Simulation summary

| Compound | System | Method | Remark | Result |
|---|---|---|---|---|
| rhombohedral AlLaO$_3$ | Ti$_\text{La}$ defect | r²SCAN | the spin is unsure | unpaired electrons (charge +1) 0.0; unpaired electrons (charge 0) 1; unpaired electrons (charge -1) 2; local moment on the Ti atom (charge 0, in its PAW sphere) 0.89 μB; local moment on the Ti atom (charge -1, in its PAW sphere) 1.63 μB |
| gas-phase dissociative ionization e⁻ + Si(NMe2)3(NEtMe) → Si(NMe2)2(NEtMe) + NMe2⁺ (rearranged) + 2 e⁻ | - | PBE0-D3(BJ)//ωB97X-D3(BJ) | not checked against measurements | thermochemical threshold energy at 0 K 9.90 eV |
| Sc–O bond scission in Sc(OH)F(H$_2$O)-OSc(OH)$_2$(H$_2$O), a molecular model of Sc$_2$O$_3$, via acidic hydrolysis with H$_3$O⁺ in water | 3 additional explicit water molecules, 1 M etchant, hydrolysis | LC-ωPBE-D3(BJ)/SMD//B3LYP-D4 | this method missed its lab check; the change with temperature is unreliable; the metal has fewer neighbors than in many solids, so may react far more easily than its film; the metal may hold too few waters; ωB97M-V's barriers on metals are below measured ones; forms with a further bridge, which can be much lower, were left out | log10 of the Eyring rate per bond in s⁻¹ (80 °C, 1 mol/L of etchant) 6.3; log10 of the Eyring rate per bond in s⁻¹ (160 °C, 1 mol/L of etchant) 7.4 |
| rearranged form of bare monoclinic HfO2(001), then modified (O replaced by 2 F: 8.5 per nm²) | recoil ejection of HfF from the surface, kick along the outward normal to the group HfF as a whole, which has 1 Hf-O and 5 Hf-F bonds to the surface and whose Hf lies 1.57 Å below the highest atom, 1.06 nm² cell at 0 K, one trajectory after a recoil of 6.349 eV, the departing fragment being the kicked atoms with any ligands that hung on them, less any that have broken away | r²SCAN molecular dynamics | may be off, as the trajectory didn't conserve energy well | kinetic energy of the departing fragment along the normal (at 23.04 fs) 5.11 eV; kinetic energy of the departing fragment along the normal (at 47.04 fs) 3.36 eV; kinetic energy of the departing fragment along the normal (at 77.04 fs) 2.05 eV; kinetic energy of the departing fragment along the normal (at 116.04 fs) 1.37 eV; kinetic energy of the departing fragment along the normal (at 167.04 fs) 0.89 eV; kinetic energy of the departing fragment along the normal (at 229.57 fs) 0.47 eV |
| amorphous gallium-zinc oxide (5:1 Ga:Zn) | Ga atom (bonded to 4 O; 3.89 Å from the defect) at interstitial H (charge -1; as H on metal; nearest metals Ga at 1.6 Å, Ga at 2.6 Å, Ga at 2.7 Å, Ga at 2.8 Å and Zn at 2.9 Å) | LAK on r²SCAN geometries | such values missed their lab check; a learned potential made the glass; usually not the lowest form at this charge | quadrupole coupling C_Q of ⁷¹Ga 10.1 MHz |
| O_i near the o-Hf$_{0.5}$Zr$_{0.5}$O$_2$(100)/a-Al$_2$O$_3$ interface | site in a-Al$_2$O$_3$ at 4.1 Å from interface no. 1, coordinated by 3 Al in the 0 state and by 3 Al in the -2 state | HISS | one site in one model; a metastable level in HSE06; the defect moves or rebonds away from this site; its depth differs with its charge; the same calculation in HSE06 missed its lab check | transition level above valence band of orthorhombic Hf0.5Zr0.5O2 (0/-1) 3.45 eV |
| bare GaN(10-10) | Si atom (bonded to 2 H and 2 I) of intact adsorbed SiH2I2, coverage 1.01 per nm² | r²SCAN ΔSCF on r²SCAN+rVV10 geometries | not checked against measurements; at best metastable, as a reacted form is lower | initial-state part of the Si 2p3/2 shift (relative to Si bonded to 2 H and 2 I in gaseous SiH2I2) 1.04 eV |
| polar orthorhombic (Pca21) Hf$_{0.5}$Zr$_{0.5}$O$_2$ with K on 6.25% of the cation sites and compensating vacancies on 4.69% of the O sites | zero external stress, one Hf$_{15}$Zr$_{15}$K$_2$O$_{61}$ SQS supercell, one domain, index 1 for the long axis and 3 for the polar axis, pointing along P relative to fluorite | PBEsol | not checked against measurements; a more distorted form of the stress-free polar phase is lower | elastic constant C44 75 GPa; elastic constant C55 74 GPa; elastic constant C66 98 GPa |